Computed values

PBEsol+DMFT run on ZnNiO2 [Pmmm] finished: highest long-lived on-site d-electron moment in the paramagnetic (PM) phase = 1.883 Bohr magnetons, maximum instantaneous local moment of a d shell = 1.912 Bohr magnetons